Simulation summary

Rb4KPu3O12 in I4/m
functional: r2SCAN+U
saturation magnetic polarisation Js: 0.17 T